| compound | symmetry | method | magnetic moment [Bohr magnetons per atom] |
|---|---|---|---|
| MoFePt₄ | C2/m, no. 12 | DFT-r2SCAN | 0.0 |
| Rb₄Ce₃NpS₈ | R3̄m, no. 166 | r²SCAN+rVV10 | 0.4 |
| CoNi₂Pt₆ | Fmmm, no. 69 | DFT-r2SCAN | 0.7 |
| HfTiMoCo | P4mm, no. 99 | DFT-r2SCAN | 0.0 |
| Mn₅Te₈ | P3̄m1, no. 164 | r²SCAN+rVV10 | 1.5 |
| Sc₂Ga | P6₃/mmc, no. 194 | DFT-r2SCAN | 0.3 |
| La₇Ge₃ | P6₃mc, no. 186 | DFT-r2SCAN | 0.0 |
| Hf10VSnSb4 | I422 | DFT-r2SCAN | 0.0 |
| Mn2TaAl | P4/mmm | DFT-r2SCAN | 1.2 |
| KCuScCl₆ | C2, no. 5 | r²SCAN+rVV10 | 0.1 |
| Hf7Co2As2 | Imm2 | DFT-r2SCAN | 0.0 |
| La₂AgSn | P2₁/m, no. 11 | DFT-r2SCAN | 0.2 |